monoclinic Ti6HfN7 in C2/m, uniaxial [001] strain of -0.8% by SevenNet-0 (machine-learned potential) => V/N 9.9 Å^3/atom
rhombohedral barium metatitanate, biaxial ε_∥ = -1%, (0001) plane by DFT (PBE) => ε(0) 33.6; vs measured: unstrained BaTiO3 (trigonal perovskite, R3m): static permittivity 500 (173 to 203 K, approximate, below 100 MHz)